a-InGaZnO4 (cooling rate 3 K/ps), O atom (bonded to 2 In and 2 Zn at 1.99 to 2.15 Å), non-defective cell, melt-quench realization 7 by r²SCAN (remark: such values missed their lab check; a learned potential made the glass) → quadrupole coupling C_Q of ¹⁷O 2.63 MHz, field-gradient asymmetry η 0.16